ωB97X-D3(BJ) run on gaseous Se(NH2)(NHtBu), name: amido(tert-butylamido)selenium finished: shortest Se-N distance (center to ligand) = 1.826 Å, longest Se-N distance (center to ligand) = 1.831 Å, N-Se-N angle = 102 degrees